First-principles data

Calculations on a surface Ir atom (bonded to 9 Ir, and to C of the adsorbate; 0.1 Å above the adsorbate-free surface's top heavy atom) beside intact adsorbed CoCp(CO)2 on clean Ir(111) (at a coverage of 0.98/nm²) with PBEsol ΔSCF on r2SCAN+rVV10 geometries (remark: its lab check passed, but had no case like this; partly dissociated, with a bond stretched by over 18%; at best metastable, as a reacted form is lower) yield a core-level Ir 4f7/2 binding energy (from the Fermi level, calibrated to one measured line) of 60.40 eV and a core-level Ir 4f7/2 binding-energy shift (relative to the substrate's own line) of -0.41 eV.

With r2SCAN+rVV10, we obtain for the Ru cluster of 2 atoms on β-Si3N4(10-10) carrying 4.5 NH2/nm² and 4.5 NH/nm² (lowest total energy among the structures sampled, no cluster-surface reaction) (remark: this method missed its lab check; may include a change of the surface itself; rests on an intact structure that is metastable against reacting with the surface) a binding energy per atom against isolated adatoms (positive if bound) of 1.11 eV and an energy to detach one atom as an isolated adatom of 2.22 eV.

Calculations on a free-standing Hf0.5Zr0.5O2 slab (parent phase: polar orthorhombic Pca21, orientation: (011), cation layers: 6) (P ∥ c, alternating Hf/Zr planes, 3 H2O(ads) per face and 1 H⁺ moved (P+ face → P− face) per 37 Å²) with r2SCAN+rVV10 (remark: not checked against measurements) yield a mean bond length of O bound to 3 cations (at the polarization's negative face) of 2.11 Å, a mean Bader charge of O bound to 3 cations (at the polarization's negative face) of -1.31 e, a mean bond length of OH bound to 1 cation (at the polarization's negative face) of 2.07 Å, a mean Bader charge of OH bound to 1 cation (at the polarization's negative face) of -0.67 e, a mean bond length of OH bound to 2 cations (at the polarization's negative face) of 2.21 Å and a mean Bader charge of OH bound to 2 cations (at the polarization's negative face) of -0.71 e.

Calculations on gaseous Hf(OMe) (name: methoxohafnium) with ωB97X-D3(BJ) yield a Hf-O distance of 1.874 Å.

With PBE0-D3(BJ)//ωB97X-D3(BJ), we obtain for the gas-phase dissociative ionization e⁻ + SnMe3(NEt2) → SnMe2(NEt2)⁺ + CH3 + 2 e⁻ (remark: not checked against measurements) a thermochemical threshold energy at 0 K of 8.61 eV.

Calculations on the gas-phase addition of HI to WO2Cl2 to form WO(OH)Cl2I with CCSD(T)//ωB97X-D3(BJ) (remark: not checked against measurements; part of the path wasn't followed, so the barrier may be higher; its basis overbinds saddles with such heavy atoms, so the barrier is probably too low) yield an activation enthalpy at 298 K (from separated reactants, singlet path) of 44.9 kJ/mol.

With DFT (PBEsol), we obtain for a substitutional ruthenium dopant (RuAu) in Au in Fm-3m (remark: it's magnetic in only some functionals) a local magnetic moment of the Ru defect atom along the cell's of 0.00 μB.

With r2SCAN+rVV10, we obtain for a vacuum-separated HfO2 (011) slab containing 3 cation layers and constructed from the monoclinic structure (space group P21/c) (unpassivated) (remark: not checked against measurements) a mean bond length of O bound to 2 cations (at the face with the higher vacuum level) of 1.98 Å, a mean Bader charge of O bound to 2 cations (at the face with the higher vacuum level) of -1.24 e, a mean bond length of O bound to 3 cations (at the face with the higher vacuum level) of 2.11 Å and a mean Bader charge of O bound to 3 cations (at the face with the higher vacuum level) of -1.32 e.

Calculations on gaseous SiMe2Cl⁺ (singlet, cation of: chlorodimethylsilicon) with ωB97X-D3(BJ) yield a Hirshfeld charge on the Si atom of 0.68 e, a Hirshfeld charge on each methyl ligand of 0.12 e and a Hirshfeld charge on the Cl atom of 0.07 e.

Calculations on a free-standing 0.4 nm thick (111) film of NZr in Fm-3m (3-atomic-layer slab with two Zr-terminated surfaces) with PBEsol on rescaled r2SCAN geometries (remark: not checked against measurements) yield an excess energy over the bulk crystal (0 K, surplus atoms referred to Zr metal) of 0.700 eV/atom and an excess energy per nominal surface area (0 K, surplus atoms referred to Zr metal) of 1.88 J/m².

Calculations on a vacant N site near the interface of Si3N4 on both polar faces of Al0.25Ga0.75N (3.4 Å into the amorphous Si3N4 from interface 1, the metal face, (0001), of Al0.25Ga0.75N against Si3N4, at a site bonded to 3 Si) with TASK (remark: one site in one model; includes a wider rearrangement of the stack; the same calculation in HSE06 missed its lab check) yield a transition level above valence band of Al0.25Ga0.75N (+1/0) of 2.70 eV and a transition level above valence band of Al0.25Ga0.75N (0/-1) of 2.73 eV.

With DD-PBE0, we obtain for H interstitial in amorphous Ga-Zn-O (Ga:Zn = 1:2) (structure 2, 156 atoms per cell, E_F = E_C, μ = ½E(H2)) (remark: a learned potential made the glass; not checked against measurements; includes a lasting rearrangement of the glass) a formation energy at the most stable site (charge -1, as a hydroxyl beside two trapped electrons) of -0.18 eV.

With a collision-limit estimate on ωB97M-V//PBE0-D3(BJ), we obtain for the gas-phase reaction [Cu(Me-amd)]2 → 2 Cu(Me-amd) (Me-amd: N,N'-dimethylacetamidinato) (remark: not checked against measurements; unsure, as CCSD(T) disagrees) a log10 of an upper bound on the high-pressure rate constant in s⁻¹ (200 °C) of -22.2, a log10 of an upper bound on the high-pressure rate constant in s⁻¹ (300 °C) of -14.6 and a log10 of an upper bound on the high-pressure rate constant in s⁻¹ (400 °C) of -9.3.

Calculations on the gas-phase reaction [ZnEt2]2 → 2 ZnEt2 with ωB97M(2)//PBE0-D3(BJ) (remark: not checked against measurements; the dimer is a loose pair) yield a dissociation enthalpy at 298 K of 25.6 kJ/mol.

Calculations on a C atom (bonded to H, 2 C and Mo; one of 5 alike) of intact adsorbed Mo(C6H6)2 on bare Ru(0001) (coverage 0.99 per nm²) with RPBE ΔSCF on r2SCAN+rVV10 geometries (remark: its lab check passed, but had no case like this; partly dissociated, with a bond stretched by over 18%; at best metastable, as a reacted form is lower) yield a core-level C 1s binding energy (from the Fermi level, calibrated to one measured line) of 284.57 eV.

With r2SCAN+rVV10 on rescaled rev-vdW-DF2 geometries, we obtain for Si-terminated MnP-type RhSi(011) with Sn substituted for one Rh atom 0.5 Å below the surface (cell edges b₀ < a₀ < c₀, Sn sits off the site in the optimized structure) (remark: the same calculation in rev-vdW-DF2 missed its lab check on pure metals; reference state: a whole plane shifted sideways, so it may depend on the slab's size) a segregation energy (from the like site 3.3 Å deep, negative if this site is favored) of -1.61 eV.

Calculations on an isolated neutral C–Cl atom pair (energetically lowest electronic state obtained) with scalar-relativistic r2SCAN yield an energy of the next electron configuration found above the lowest (0.2 Å apart) of 0.21 eV, an energy of the next electron configuration found above the lowest (0.25 Å apart) of 0.96 eV, an energy of the next electron configuration found above the lowest (0.6 Å apart) of 0.61 eV and an energy of the next electron configuration found above the lowest (0.7 Å apart) of 0.65 eV.

Calculations on surface decomposition of C2H6* to C2H5* + H* on the Al termination of RuAl(100) with r2SCAN+rVV10//rev-vdW-DF2 (remark: not checked against measurements) yield a reaction energy (each species adsorbed separately) of 0.27 eV.

With a mean-field microkinetic model on RPBE//rev-vdW-DF2 (worse than guessing on published processes), we obtain for the thermal ALD cycle MoCl5 / purge / (CH3)2NNH2 / purge for Mo on Mo(110) (doses: 10 Pa for 2 s then 100 Pa for 10 s, with 5 s purges) (remark: this model missed its lab check; no growth of Mo, with solid MoCl2 favoured; that may be false, as this functional puts deposition too far uphill) a net Mo growth per cycle (100 °C) of 0.00 atoms/nm², a net Mo growth per cycle (200 °C) of 0.00 atoms/nm² and a net Mo growth per cycle (300 °C) of 0.00 atoms/nm².

With PBEsol + Landauer transport, we obtain for the interface between fcc Cu(111) and hcp Ru(0001) (minimum-energy structure of 3 small models, bottom layer first, surface-cell ratio 13:12, strain ≤ 1.4%, close-packed rows misoriented by 16°, random exchange of about 50 at.% between the two interface planes) (remark: the same calculation in r2SCAN missed its lab check on sharp joins of pure metals; the mixing is imposed, and needn't be stable) a specific resistance of 0.975 fΩ m², a mean electron reflection probability (incident from the lower Cu) of 47.5 %, a mean electron reflection probability (incident from the upper Ru) of 66.1 % and a Landauer conductance per area of 0.5824 ×10¹⁵ S/m².

Calculations on polar o-Hf0.5Zr0.5O2 with 6.25% of the cations replaced by Gd and 1.56% of the O sites left vacant as compensation ((001) film, -1% biaxial strain, one Hf15Zr15Gd2O63 SQS) with r2SCAN+rVV10 yield a mean Bader charge of Gd of 2.19 e, a mean Bader charge of Hf of 2.73 e, a mean Bader charge of Zr of 2.68 e and a mean Bader charge of O of -1.36 e.

Calculations on a surface Zr atom (bonded to 7 O, and to O of the adsorbate; 1.5 Å below the adsorbate-free surface's top heavy atom) beside reacted tBuCOOH (split into C5H9O2 (on Zr) and H (on O)) on (-111)-oriented monoclinic ZrO2 after surface hydroxylation (4.5 × 10¹⁴ OH/cm² in bridging sites) (at a coverage of 0.75/nm²) with r2SCAN+rVV10 (remark: other products may be lower) yield a shortest bond length Zr-O of 2.07 Å, a longest bond length Zr-O of 2.41 Å and a bond length Zr-O (to the adsorbate) of 2.30 Å.

With binary-encounter-Bethe (BEB) theory on Hartree-Fock orbitals with an ωB97M-V threshold, we obtain for gaseous AlMe2(Me-amd) (name: (N,N'-dimethylacetamidinato)dimethylaluminium) (remark: not checked against measurements) an electron-impact ionization rate coefficient (Maxwellian electrons, kT = 2 eV) of 6.7e-16 m³/s, an electron-impact ionization rate coefficient (Maxwellian electrons, kT = 3 eV) of 4.8e-15 m³/s, an electron-impact ionization rate coefficient (Maxwellian electrons, kT = 5 eV) of 3e-14 m³/s and an electron-impact ionization rate coefficient (Maxwellian electrons, kT = 10 eV) of 1.5e-13 m³/s.

Calculations on a Zn atom (neighbours O at 1.93, 1.96, 1.97 and 2.09 Å; nearest metal In at 3.00 Å; 2.29 Å from the defect) at interstitial H (charge +1; as a hydroxyl; nearest metals Zn at 2.3 Å, Ga at 2.4 Å, Zn at 2.8 Å, Zn at 2.9 Å and Zn at 3.1 Å) in reduced-density amorphous InGaZnO4 (ρ = 5.53 g cm⁻³) with HSE06 ΔSCF on r2SCAN geometries (remark: not checked against measurements; a learned potential made the glass; without the cell's charged background, about 0.2 eV higher per unit of positive charge) yield a core-level Zn 2p binding-energy shift (relative to its element's mean in the defect-free film) of 0.47 eV.